Calculated properties

Formula	System	Method	Remark	Result
interstitial H near the interface of amorphous HfO2 on amorphous SiO2	3.8 Å into the amorphous HfO2 from interface 1, bonded to 1 O at charge +1, bonded to 3 Hf at charge -1	HSE	one site in one model; one charge is only metastable; this method missed its lab check; includes rebonding	unrelaxed trap level (0 → +1, initial-state geometry) above the valence band top of amorphous HfO2 -0.03 eV; relaxation energy after the vertical transition from charge 0 to +1 6.07 eV; total mass-weighted displacement, +1/0 4.7 amu^½ Å
H_i near the a-HfO2/a-Al2O3 interface	depth of 1.4 Å in amorphous Al2O3 from interface 2, 1 O neighbor(s) in charge state +1, 2 Hf neighbor(s) in charge state -1	HSE	one site in one model; a metastable level; the H stays a proton, with its electrons on the stack's own atoms; not converged with the cell's size; its depth differs with its charge; this method missed its lab check; includes rebonding	unrelaxed trap level (-1 → 0, initial-state geometry) above the valence band top of amorphous HfO2 -0.04 eV; relaxation energy after the vertical transition from charge -1 to 0 1.98 eV; total mass-weighted displacement, 0/-1 13.1 amu^½ Å